Calculated properties

[r2SCAN+rVV10] bare α-quartz SiO2(0001), closed by siloxane bridges, band of the Si-N stretch of N bonded to two C and Si (mixed with the symmetric N-C stretch of CH3 bonded to N; motion of the slab's own bonds; one mode per cell) at the reacting site after the step SiMe3(NMe2) → SiMe3* + NMe2*, 1.4 nm² cell (remark: not checked against measurements; the product may have lower forms; less sure, as it couples to atoms that were held): infrared band strength per cell for out-of-plane polarisation = 32 km/mol